Simulation summary

crystal	symmetry	system	theory	remark	average electron effective mass [m_e]
Zn₂PbMnO₆	R3, No. 146	-	PBEsol	-	0.90
MgAu₂F₈	C2/m, No. 12	-	r2SCAN+rVV10	-	1.21
Li₄Zn₂SiGeS₈	C2, No. 5	-	LDA	doubtful	0.57
Cs₃BiTe₃	R3m, No. 160	-	r2SCAN+rVV10	-	0.51
AgZn₂TlS₄	I4̄2m, No. 121	-	PBEsol	-	0.07
K₂NaYCl₆	R3̄, No. 148	-	HSE06	-	0.49
W₂SeTe₃	Cm, No. 8	-	rVV10	-	0.50
Cu₄Mg₂SiGeSe₇S	Pm, No. 6	-	LDA	-	0.11
KFeAlH₆	C2, No. 5	-	r2SCAN	-	1.44
Sr₂AlGeP	P2₁/m, No. 11	-	r2SCAN	-	0.49
Cu2ZnSiS3Se	Cm	-	r2SCAN+D3(BJ)	-	0.21
MoTe2	P-6m2	sheet, 3 layers	HISS+SOC	-	0.38